Computed values

PBEsol + Boltzmann transport predicts that single F adsorbate per surface cell on the (110) surface of CsCl-type RuSi (96 Å² surface cell) (remark: the same calculation in r2SCAN missed its lab check on pure metals; a wider cell would probably scatter more) has a diffuseness 1 - p of electron scattering (share of drift momentum lost, 0 if specular) of 0.331, an added resistivity times thickness per surface of a thick film (averaged over current directions) of 10.26 μΩ cm nm, an added resistivity times thickness per surface of a thick film (current along [001]) of 5.91 μΩ cm nm, an added resistivity times thickness per surface of a thick film (current along [1-10]) of 14.62 μΩ cm nm, a diffuse-scattering cross-section per defect of 7.3 Å² and a rise in resistivity times thickness over the clean surface's, scaled to one defect per nm² of 2.25 μΩ cm nm.

r2SCAN gives D022 Al3Nb(112) with a flat, clean surface (primitive surface cell) (remark: not checked against measurements) a fraction of electrons reflected into another band of 0.09.

HSE06 gives an O vacancy with added 2 H near the interface of amorphous SiO2 on amorphous InGaZnO4 (model 2) (1.7 Å into the amorphous SiO2 from interface 1) (remark: one site in one model; includes a wider rearrangement of the stack; the passivant doesn't stay bonded at the defect; an unsure charge correction; its depth differs with its charge; not checked against measurements) a passivation reaction energy (negative if exothermic) exchanging atoms with H2 molecules (Fermi level at mid-gap of amorphous InGaZnO4) of -4.16 eV.

r2SCAN+rVV10 gives one K atom on a perfect, vacancy-free 1H-WS2 ML sheet (freestanding) (where it lands) (remark: this method missed its lab check) a distance from the sheet's mid-plane of 4.04 Å.

r2SCAN+rVV10 gives polar orthorhombic (Pca21) HfO2 with Nb on 6.25% of the cation sites and N on 3.12% of the anion sites (stress-free, one quasi-random Hf30Nb2O62N2 cell) (remark: not checked against measurements) a lattice constant a of 5.232 Å, a lattice constant b of 5.009 Å and a lattice constant c of 5.043 Å.

HSE06-D3(BJ)//r2SCAN+rVV10 predicts that the reaction [C5H9O2]* + Ru(tmm)(CO)3 → [C5H9O2]Ru(tmm)(CO)2* + CO (Ru(tmm)(CO)3 = tricarbonyl(trimethylenemethane)ruthenium) at a full inhibitor layer of pivalic acid (bound by tBuCOOH + OH* → C5H9O2* + H2O; 0.7 per nm²) on methylated amorphous SiO2 (a model of SiOCH), with 2.8 Si-CH3 and 1.4 OH per nm² (1.45 nm² cell) (remark: not checked against measurements; an unconfirmed saddle; one patch of a glass that a learned potential made; the slab may have a lower form) has a transition-state energy (relative to the separated reactants) of 1.56 eV and an activation barrier (from the adsorbed state) of 2.19 eV.

HSE06 gives Mn incorporated on the Hf sublattice (Mn_Hf) in monoclinic HfO2 (net spin 3 μB at charge 0 and 4 μB at charge -1) (remark: such values missed their lab check) a relaxation energy (charge 0, from the geometry of charge -1) of 1.21 eV, a Huang Rhys factor (charge 0, from the geometry of charge -1) of 28, an effective phonon energy (charge 0, along the 0/-1 configuration coordinate) of 38 meV, a relaxation energy (charge -1, from the geometry of charge 0) of 1.37 eV, a Huang Rhys factor (charge -1, from the geometry of charge 0) of 33 and an effective phonon energy (charge -1, along the 0/-1 configuration coordinate) of 36 meV.

ωB97M-V//ωB97X-D3(BJ) gives gaseous Cu(NHMe) (name: (methylamido)copper) a Cu 4s share of the extra electron's orbital in the relaxed anion of 64 %, a N 2p share of the extra electron's orbital in the relaxed anion of 10 %, a Cu 3d share of the extra electron's orbital in the relaxed anion of 5 %, a share of the extra electron's orbital in the relaxed anion that lies outside the free atoms' occupied shells of 17 % and a root-mean-square radius of the extra electron's orbital in the relaxed anion of 2.5 Å.

r2SCAN gives Ti on Zr's site in monoclinic ZrO2 (P21/c) (charge 0) (remark: such values missed their lab check, which had only other elements) an initial-state Zr 3d binding-energy shift from the perfect crystal (one atom 3.3 Å from the defect's centre) of 0.02 eV, an initial-state Zr 3d binding-energy shift from the perfect crystal (mean over 2 atoms 3.4 Å from the defect's centre) of -0.01 eV, an initial-state Zr 3d binding-energy shift from the perfect crystal (mean over 3 atoms 3.5 Å from the defect's centre) of -0.05 eV, an initial-state Zr 3d binding-energy shift from the perfect crystal (one atom 3.6 Å from the defect's centre) of -0.07 eV and an initial-state Zr 3d binding-energy shift from the perfect crystal (one atom 3.8 Å from the defect's centre) of 0.11 eV.

PBE0-D3(BJ)//ωB97X-D3(BJ) predicts that gaseous WO2(OEt)2 (name: diethoxodioxotungsten) (remark: not checked against measurements) has a vertical ionization energy of 10.19 eV, an adiabatic ionization energy of 9.70 eV, an adiabatic electron affinity of 0.81 eV and an anion vertical detachment energy of 2.10 eV.

LC-ωPBE-D3(BJ)/SMD//B3LYP-D4 gives the aqueous reaction of water with the AlSb model cluster Al(OH)2(H2O)-SbH2 that breaks the Al–Sb bond (3 further explicit waters, in pure water, hydrolysis) (remark: this method missed its lab check; includes the metal's uptake of water; the metal may hold too few waters) a Gibbs energy of the reactant complex relative to the separated reactants (25 °C) of -13.0 kJ/mol, a Gibbs energy of the first transition state relative to the separated reactants (Al-Sb breaks, 25 °C) of 16.7 kJ/mol, a Gibbs energy of the intermediate relative to the separated reactants (with the bond broken and no new group other than water on the metal, 25 °C) of 8.1 kJ/mol, a Gibbs energy of the second transition state relative to the separated reactants (H transfer, 25 °C) of 11.3 kJ/mol and a Gibbs energy of the product complex relative to the separated reactants (25 °C) of -72.3 kJ/mol.

LC-ωPBE-D3(BJ)/SMD//B3LYP-D4 with no outer waters gives the aqueous conversion of [Cd(H2O2)(OH)2(H2O)2] (distorted square pyramidal, singlet, ligand bound by 1 OH, protonated at O and coordinated O) to [Cd(HO2)(OH)(H2O)2] (tetrahedral, singlet, ligand bound by 1 O, protonated at O) (balanced by liquid water; ligand, in any protonation state: peroxide) (remark: not checked against measurements) a standard Gibbs energy change at 25 °C of 2.9 kJ/mol.

r2SCAN predicts that As-substituted Si3Ge (P-4m2, 0.694% of Si atoms replaced, dopant density 2.5×10²⁰ cm⁻³) (ordered alloy, periodic array of neutral dopants, site beside 2 Si and 2 Ge, at the undoped r2SCAN lattice, site symmetry mm2) (remark: not checked against measurements; another form is close in energy, and other methods may prefer it) has a change from spin-orbit coupling in the Fermi level's depth in the band (undoped host with as many electrons in rigid bands) of 0.000 eV.

B2GP-PLYP-D3(BJ)//ωB97X-D3(BJ) gives the gas-phase dissociative ionization e⁻ + n-C3F7 → C2F5 + CF2⁺ + 2 e⁻ (parent molecule: heptafluoropropyl radical) (remark: not checked against measurements) a thermochemical threshold energy at 0 K of 13.54 eV.

ωB97M-V//ωB97X-D3(BJ) predicts that the gas-phase electron-impact dissociative ionization e + BH(PH3) → B(PH3)⁺ + H + 2e (remark: not checked against measurements) has a thermochemical threshold energy at 0 K of 10.58 eV.

ωB97M-V//ωB97X-D3(BJ) predicts that the gas-phase dissociation SO2Cl2⁻ → SOCl2⁻ + O (remark: not checked against measurements) has a dissociation energy at 0 K of 4.26 eV.